With r²SCAN, we obtain for the (103) Hf4ZrC4 surface (P-1) a work function of 3.48 eV. With r²SCAN, we obtain for La2PtSi (Amm2) a shear modulus of 24 GPa and a Young's modulus of 66 GPa. Calculations on wolframite-type MgMoO4 (P2/c) with r²SCAN yield a density of 4.69 g/cm³, an energy above competing phases of 6 meV/atom and a cohesive energy of 5.60 eV/atom. Calculations on the (11-2) surface of Gd3Ta12SbO36 (Cm) with r²SCAN yield a surface energy of 1.39 J/m2. Calculations on a neutral Mn vacancy in MnFe3Al4 (I4/mmm) (Mn-rich) with r²SCAN yield a defect formation energy of 0.19 eV. Calculations on ordered MgSiAs1.5P0.5 (C2) with HSE yield a net moment of 0.00 μB/atom. Calculations on the (001) Ag2CdSiTe3Se surface (Cm) with r²SCAN (remark: may be polar) yield a surface energy of 0.60 J/m2. Calculations on ordered Hg0.25Cd0.75O (Pm-3m) with r²SCAN yield a net moment of 0.00 μB/atom.